HSE06 run on YScInN3 (space group I4mm), (110) surface, 9.5 Å film finished: calculated VBM–CBM gap = 1.60 eV
PBE run on YInGaAlN4 (space group Cm) finished: average electron effective mass = 0.19 m₀